Calculated properties

the (112̄0) VMoN₂ surface [P6̄m2] (7.0 Å slab) was studied in EV93, where its E_vac − EF equals 3.8 eV. the (112̄0) Pb₄SnS₄Te surface [R3m] (8.5 Å slab) was studied in PET-OMAD-S (machine-learned potential) (remark: doubtful: the cells may differ in a second way, such as a distortion that only some of them made, so their differences needn't come from the stated change), where its surface energy γ equals 0.3 J/m^2. Within DFT (LDA), a sheet of VSnS₄ [P2/c] (1-layer-thick film) is found to have a magnetic moment per atom of 0.2 μB per atom. the (112̄0) SrAu₃ surface [R3̄m] (11.7 Å slab) was studied in r2SCAN+SOC, where its E_vac − EF equals 4.1 eV. A neutral Sr antisite on the In site (6-fold site) in SrIn₅ [F4̄3m] (24-atom supercell, In-rich conditions) was studied in DFT (r2SCAN) (remark: doubtful), where its formation energy E_f equals 0.9 eV. Mg replacing Zn in Ni₆Zn₂N [P4/mmm] (1/8 substitution) was studied in MACE-MPA-0 (machine-learned potential), where its substitutional energy equals -0.1 eV. A neutral vacant Ru site in YMnRuC₂ [I4̄m2] (25-atom supercell, referenced to the pure elements) was studied in hybrid DFT (HSE06) (remark: doubtful: it includes the strain energy of another functional's geometry), where its formation energy E_f equals 1.6 eV. Within DFT (PBEsol), the (010) Cd₂HgSeTe₂ surface [Cmc2₁] (3.9 Å slab) is found to have a VBM depth below vacuum of 5.3 eV.